DFT results

MS1 gives rhombohedral AlIn₆P₃As₄ (space group R3m) a D(E) averaged from about 0.4 eV below to about 0.4 eV above EF of 0.417 states/eV per atom.

DFT (PBEsol) gives HfTiAg10 (space group I4/mmm) (+1% uniaxial strain along [001], other dimensions held) a D(E) averaged from about 0.4 eV below to about 0.4 eV above EF of 0.564 states/eV per atom, an E_strained − E_unstrained of 0.882 meV per atom and a σ_uniaxial (tensile > 0) of 1.523 GPa.

LDA (VWN) gives orthorhombic Al₆Cr₆Mn (space group Immm) a D(E) averaged from about 0.4 eV below to about 0.4 eV above EF of 0.880 states/eV per atom and a maximum spin magnetic moment on a single atom of 3.212 μ_B.

DFT (PBEsol) predicts that monoclinic Cu₃ZnMg₂Sr₂Si₄ (space group Cm) has a D(E) averaged from about 0.4 eV below to about 0.4 eV above EF of 0.384 states/eV per atom, an isotropic shear modulus μ (Hill approximation) of 49.33 GPa, an isotropic Young's modulus in the Voigt–Reuss–Hill (VRH) scheme of 120.7 GPa, a VRH Poisson's ratio of 0.224, a polycrystalline P-wave velocity of 5.543 km/s and a polycrystalline transverse sound velocity of 3.308 km/s.

r2SCAN meta-GGA predicts that tetragonal Co₃NiHf₈ (space group P4/mmm) has a D(E) averaged from about 0.4 eV below to about 0.4 eV above EF of 0.827 states/eV per atom, a spin polarization near the Fermi level of -7.76 % and a maximum spin magnetic moment on a single atom of 1.516 μ_B.

DFT (PBEsol) predicts that orthorhombic RhCo₃Y₂B₄C₂ (space group C222) (remark: doubtful: the average over energy may be far from the value at the Fermi level itself, and can even change the other way) has a D(E) averaged from about 0.4 eV below to about 0.4 eV above EF of 0.691 states/eV per atom.

SCAN+rVV10 predicts that trigonal Pt₃VSe₆Te₂ (space group P3m1) (uniaxial [11-20] strain of +1%) (remark: doubtful: the cells may differ in a second way, such as a distortion that only some of them made, so their differences needn't come from the stated change) has a D(E) averaged from about 0.4 eV below to about 0.4 eV above EF of 0.320 states/eV per atom.

r2SCAN meta-GGA predicts that hexagonal Pb₃Ti₅ (space group P6₃/mcm) (uniaxial [0001] strain of +1.2%) has a D(E) averaged from about 0.4 eV below to about 0.4 eV above EF of 0.965 states/eV per atom, an E_strained − E_unstrained of 1.383 meV per atom and a σ_uniaxial (tensile > 0) of 2.173 GPa.

r2SCAN meta-GGA predicts that Au8InSn2 (space group C2/m) (-2.25% biaxial strain in the (001) plane, other dimensions held) has a D(E) averaged from about 0.4 eV below to about 0.4 eV above EF of 0.297 states/eV per atom.

DFT (PBEsol) predicts that monoclinic Co₆PtIrSi₄ (space group Pm) (+1% (001) biaxial strain) has a D(E) averaged from about 0.4 eV below to about 0.4 eV above EF of 0.849 states/eV per atom, a spin polarization near the Fermi level of -15.43 %, a maximum spin magnetic moment on a single atom of 0.711 μ_B, an E_strained − E_unstrained of 2.287 meV per atom and an average in-plane normal stress (+ tensile, − compressive) of 3.136 GPa.

DFT (PBEsol) predicts that tetragonal Fe₂MnSi (space group P4/mmm) has a D(E) averaged from about 0.4 eV below to about 0.4 eV above EF of 0.975 states/eV per atom, a spin polarization near the Fermi level of 74.79 %, a maximum spin magnetic moment on a single atom of 2.343 μ_B and an energy relative to the Fm-3m ordering of 119.7 meV per atom.

r2SCAN meta-GGA gives orthorhombic OsUB₄ (space group Cmmm) a D(E) averaged from about 0.4 eV below to about 0.4 eV above EF of 0.764 states/eV per atom.

rVV10 predicts that trigonal W₃NbSe₇Te (space group P3m1) (uniaxial [1-100] strain of +1.5%) has a D(E) averaged from about 0.4 eV below to about 0.4 eV above EF of 0.279 states/eV per atom, an E_strained − E_unstrained of 1.663 meV per atom and a σ_uniaxial (tensile > 0) of 1.738 GPa.

v2-sregTM gives rhombohedral Co₃W (space group R-3m) a D(E) averaged from about 0.4 eV below to about 0.4 eV above EF of 0.699 states/eV per atom, a spin polarization near the Fermi level of -4.95 % and a maximum spin magnetic moment on a single atom of 0.515 μ_B.

mBEEF predicts that monoclinic Pt₃TaSe₈ (space group C2/m) (pressurized to 4 GPa) has a D(E) averaged from about 0.4 eV below to about 0.4 eV above EF of 0.296 states/eV per atom.

WC gives tetragonal AlFeSrSe₄ (space group P4/nbm) (pressurized to 1 GPa) a D(E) averaged from about 0.4 eV below to about 0.4 eV above EF of 0.428 states/eV per atom, a spin polarization near the Fermi level of -9.47 % and a maximum spin magnetic moment on a single atom of 3.278 μ_B.